Calculated properties

Y2Al3S6 (space group C2)
functional: LAK
remark: doubtful: it includes the strain energy of another functional's geometry
energy of mixing from Al5S6 and Y5S6 in the C2/m structure: 63.49 meV/atom